Q: What does r2SCAN+U give for Ca2CoPdO5 (space group Cmc21)?
A: The elastic stiffness constant C44 is 69.4 GPa, the elastic stiffness constant C55 is 55.0 GPa and the elastic stiffness constant C66 is 56.9 GPa.

Q: What does r2SCAN+U shifted to the HSE06 gap give for KZnMoF6 (space group Imma)?
A: The absorption threshold for vertical transitions at α = 1 μm⁻¹ is 5.10 eV, the theoretical absorption onset relative to the band gap is 1.06 eV, the absorption threshold for vertical transitions at α = 10 μm⁻¹ is 6.74 eV, the absorption coefficient at 589 nm from direct transitions is 0.00 per μm and the ideal solar cell efficiency for a 0.5 μm thick absorber with direct absorption only is 0.0 %.

Task: estimate the r2SCAN+U shifted to the HSE06 gap result for trimanganese bis(orthophosphate) (space group P21/c, #14).
Answer: absorption threshold for vertical transitions at α = 1 μm⁻¹ 5.75 eV, theoretical absorption onset relative to the band gap 1.13 eV, absorption threshold for vertical transitions at α = 10 μm⁻¹ 6.74 eV, absorption coefficient at 589 nm from direct transitions 0.00 per μm and ideal solar cell efficiency for a 0.5 μm thick absorber with direct absorption only 0.0 %

Q: What does r2SCAN meta-GGA give for the La-Zn-In compound La8ZnIn3 (space group Cmc21, #36)?
A: The density of states at the Fermi level is 1.11 per eV per atom.